Task: estimate the HSE06 result for cubic LaH₃ in Fm3̄m, no. 225.
Answer: volume 10.7 Å³/atom